DFT results

formula	space group	method	E_form [eV/atom]	experiment
Li3 N1	Fm-3m	DFT (r2SCAN)	-0.3	Li3 N1 (P6/mmm): formation enthalpy -164.6 kJ/mol (298 K)
Si(NH3)H2I2	Pmn21	PBE+D3	-0.3	-
Cs2IrF6	P-3m1	DFT-PBE	-2.2	-
Ba3 Ir2 O9	R-3m	DFT (r2SCAN)	-1.9	-
TiCr2	P6/mmm	DFT (r2SCAN)	0.3	-
W3Os	Pm-3n	DFT (r2SCAN)	0.1	-
PbO	Pnma	r2SCAN+rVV10	-1.2	PbO (red tetragonal, P4/nmm): formation enthalpy -219.4 kJ/mol, or -1.137 eV/atom (298 K)
Ba2 Fe1 Mn1 O6	R-3m	r2SCAN+U	-2.4	-